Calculated properties

| crystal | case | theory | remark | core-level Zr 3d5/2 binding energy (from the vacuum level of the adsorbate-free surface, calibrated to one measured line) [eV] |
|---|---|---|---|---|
| hydroxylated monoclinic ZrO2(-111), with 4.5 bridging OH per nm² | Zr atom (in C4H13N2OZr; bonded to 2 N and O, and to 2 O of the surface) of the adsorbed product of the step O-Zr(NMe2)3* + H2O → O-Zr(NMe2)2(OH)* + HNMe2 (earlier: Zr(NMe2)4 binds at O-H and loses NMe2 as HNMe2), coverage 0.75 per nm² | PBEsol ΔSCF on r2SCAN+rVV10 geometries | its lab check passed, but had no case like this; its calibration, in a metal, may not carry over; the product may have lower forms; less sure for a transition metal in a compound | 185.29 |